SiO2(101) surface in the α-cristobalite phase with a silanol number of 4.9 OH/nm² (single silanols), etch step (*O)2SiF2 + CHF3(g) → (*O)SiF3 + *OCHF2 (CHF3 breaking the Si-O back bond; once the site has reacted with 1 HF), simulation cell of 1.63 nm²; HSE06-D3(BJ)//r2SCAN+rVV10 (remark: r2SCAN+rVV10 missed its lab check on barriers); forward barrier from the adsorbed state 2.61 eV; transition-state energy relative to the separated reactants 2.38 eV; Ea (reverse) 2.25 eV; overall activation barrier ΔE‡ (largest uphill difference between any state and a subsequent one) 2.61 eV
clean Si(001)-(2×1), reaction GeH3Cl(g) → GeH3* + Cl* (dissociative adsorption; the two halves go to facing atoms of two dimer rows) at whichever two nearby dimer atoms give the lowest path (bare Si and bare Si), A = 2.36 nm² per surface cell; rev-vdW-DF2//r2SCAN+rVV10 (remark: r2SCAN+rVV10 missed its lab check on barriers; a state with two lone dangling bonds may have a lower, spin-polarized form; the saddle may be that of another motion); Ea (relative to the adsorbed state) 0.03 eV; transition-state energy relative to the separated reactants -0.57 eV; energy barrier of the reverse step 1.49 eV; Ea,overall (largest energy increase from any state to a later one) 0.03 eV